First-principles data

D022 NbAl$_3$, +2% (110) biaxial strain; HISS; N(E) within ~0.2 eV of E$_F$ 0.118 states/eV per atom; elastic strain energy 13.72 meV/atom; average in-plane normal stress (+ tensile, − compressive) 6.740 GPa
Ir$_2$Sn in Pnma; N12; theoretical band gap 0.00 eV
BaCaAsH in P63mc; GW (G0W0 from HSE06); theoretical lowest direct bandgap 2.900 eV
LaErCu2Si2 in P-3m1; SevenNet-0 (machine-learned potential); polycrystalline shear modulus in the Voigt-Reuss-Hill approximation 31.17 GPa; Young's modulus E in the Hill approximation 83.73 GPa; c$_{11}$ 153.8 GPa; c$_{12}$ 77.49 GPa; c$_{13}$ 72.09 GPa; c$_{33}$ 89.60 GPa